Simulation summary

According to DFT (LDA), a neutral Li interstitial in Mo4S5SeTe2 [Pm] (24-atom cell, from the pure elements) (remark: doubtful: it includes the strain energy of another functional's geometry) has a formation energy of -1.08 eV.
At the HSE12s level, Sc2LiAl2 [P4/mbm] shows a calculated band gap of 0.00 eV.
At the DFT (r2SCAN) level, indium on the tin site (In_{Sn}) in tetragonal MgCu2SnTe4 [I-42m, no. 121] (substitution level 1/4) shows a calculated largest energy gap near the Fermi level of 0.338 eV and a calculated ε(lowest unoccupied) − ε(highest occupied) of 0.000 eV.
At the r²SCAN+rVV10 level, trigonal Mn2NiO8 [P-3, no. 147] shows a volume per atom of 12.8 Å³ per atom.
At the DFT (r2SCAN) level, hexagonal Ti4GaGeN2(11-20) surface [P-6m2, no. 187] (t_film = 4.5 Å) shows a workfunction of 3.40 eV.
At the SevenNet-0 (machine-learned potential) level, orthorhombic Mg2HgSe2Te [Cmc21, no. 36] shows a volume per atom of 30.2 Å³ per atom.
At the DFT (r2SCAN) level, oxygen on the nitrogen site (O_{N}) (site 1 of 4) in rhombohedral Zr3Ti5N8 [R-3m, no. 166] (12.5% O doping) shows an electronic DOS in a window of about ±0.4 eV centered on the Fermi energy of 0.402 states/eV per atom.
According to DFT (r2SCAN), tetragonal La3Ta2N6(101) surface [I4/mmm, no. 139] (t_film = 7.9 Å) has a mean distance to the closest neighbouring atom of 2.103 Å, a height difference between the highest and lowest nuclei in the film of 7.517 Å and a minimum interatomic distance of 1.900 Å.
According to DFT (PBEsol), neutral arsenic on the indium site (As_{In}) (site 8 of 8) in monoclinic In8PAs3Sb4 [Pm, no. 6] (32-atom supercell, elemental reference states) has a formation energy of 1.42 eV.
According to r²SCAN+SOC, La3Ga2Ge4 [C2/m] has an electronic DOS in a window of about ±0.2 eV centered on the Fermi energy of 0.387 states/eV per atom.
According to DFT (PBEsol), UWC2 [Pnma] has a ΔH_f of -0.35 eV/atom.
According to HSE12s, the (111) surface of Rh3Ga [Pm-3m] (10.9 Å film) has a workfunction of 4.88 eV.
According to DFT (PBEsol), rhombohedral Sc4Co2Au(0001) surface [R-3m, no. 166] (t_film = 14.2 Å) has an electronic DOS in a window of about ±0.2 eV centered on the Fermi energy of 0.665 states/eV per atom.
At the r²SCAN+rVV10 level, tetragonal La2MnAuN [P4/mmm, no. 123] shows a ΔH_f of -0.93 eV/atom.
At the hybrid DFT (HSE06) level, the (11-20) surface of Co4PdNi [P-6m2] (7.6 Å film) shows a workfunction of 4.38 eV.
According to hybrid DFT (HSE06), palladium on the copper site (Pd_{Cu}) (site 4 of 4) in hexagonal Cu11Al [P-62m, no. 189] (substitution level 1/33) (remark: doubtful) has an electronic DOS in a window of about ±0.4 eV centered on the Fermi energy of 0.209 states/eV per atom.
At the DFT (LDA) level, Cu4Sn3Bi [Pmm2] (remark: doubtful: it includes the strain energy of another functional's geometry) shows a ΔH_f of 0.00 eV/atom.
At the TPSS level, a neutral sulfur vacancy defect (Vac_{S}) (next to 3 S and 4 Zr) in trigonal HfZr2S6 [P-3m1, no. 164] (36-atom supercell, elemental reference states) (remark: doubtful: it includes the strain energy of another functional's geometry) shows a formation energy of -0.28 eV.
At the SG4 level, lead on the lanthanum site (Pb_{La}) in low-temperature orthorhombic lanthanum cuprate (substitution level 1/8) shows an electronic DOS in a window of about ±0.4 eV centered on the Fermi energy of 0.182 states/eV per atom.
According to hybrid DFT (HSE06), tetragonal Co3Ag2Cu2(100) surface [I4mm, no. 107] (t_film = 6.6 Å) (remark: doubtful: it includes the strain energy of another functional's geometry) has a surface formation energy of 1.24 J m⁻².
At the DFT (r2SCAN) level, nitrogen on the sulfur site (N_{S}) (next to 1 Cu, 1 Mn and 2 Zr) in orthorhombic CuMnZrS4 [Imma, no. 74] (substitution level 1/16) shows a unit-cell edge length a of 7.168 Å, a b lattice parameter of 7.263 Å, a c-axis lattice parameter of 9.953 Å, an average distance from the impurity site to the 4 nearest atoms of 2.069 Å and a volume change per atom of -3.689 %.
At the AM05 level, a neutral B-on-As antisite (site 1 of 2) in B3N2As [P3m1] (48-atom cell, from the pure elements) (remark: doubtful: it includes the strain energy of another functional's geometry) shows a formation energy of -2.82 eV.
According to hybrid DFT (HSE06), the (100) surface of Cs4Cl3Br [I4/mmm] (7.0 Å film) has a mean distance to the closest neighbouring atom of 3.458 Å, a height difference between the highest and lowest nuclei in the film of 3.740 Å and a minimum interatomic distance of 3.418 Å.
According to HSE12s, a (001)-cut slab of Nb2Co7 (roughly 12 Å in thickness, outermost Co sites occupied by Ni) has a calculated band gap of 0.00 eV.
At the HISS level, a (001)-cut slab of YFe4Sn6 (approximately 9 Å thick, indexed in the ordered unit cell, with Ge on the outermost Sn sites) shows a calculated band gap of 0.00 eV.
According to N12, a neutral La vacancy in MgLaPd2 [R-3m] (64-atom cell, from the pure elements) (remark: doubtful: it includes the strain energy of another functional's geometry) has a formation energy of 4.11 eV.
According to r²SCAN+rVV10, monoclinic HfZrTaTe2Se4 [Cm, no. 8] has a ΔH_f of -1.13 eV/atom.
According to DFT (r2SCAN), indium on the zinc site (In_{Zn}) (site 1 of 3) in rhombohedral Cd5Zn3Se6Te2 [R3m, no. 160] (substitution level 1/9) has a unit-cell edge length a of 4.306 Å, a c-axis lattice parameter of 84.90 Å, an average distance from the impurity site to the 4 nearest atoms of 2.813 Å and a volume change per atom of 1.557 %.
At the DFT (r2SCAN) level, tetragonal Li2RaSiS4(100) surface [I-42m, no. 121] (t_film = 6.6 Å) shows an EA of 2.80 eV.
At the DFT (LDA) level, monoclinic Sc8P3S4 [C2/m, no. 12] shows an electronic DOS in a window of about ±0.4 eV centered on the Fermi energy of 0.426 states/eV per atom.
According to DFT (PBEsol), orthorhombic Bi2SeO6(110) surface [Ccce, no. 68] (t_film = 8.0 Å) has a valence band maximum below the vacuum level of 6.60 eV.
At the r²SCAN+SOC level, a neutral Te-on-Se antisite (next to 1 Pd, 2 Pt and 1 Te) in PtPdTe2Se2 [Pc] (24-atom cell, from the pure elements) (remark: doubtful: it includes the strain energy of another functional's geometry) shows a formation energy of 0.03 eV.